Simulation summary

vdW-DF predicts that Ga₃Y₂LaN₆ (C2) (remark: doubtful: it includes the strain energy of another functional's geometry) has an energy of mixing from LaGaN2 and YGaN2 in the P3121 structure of -3.414 meV/atom.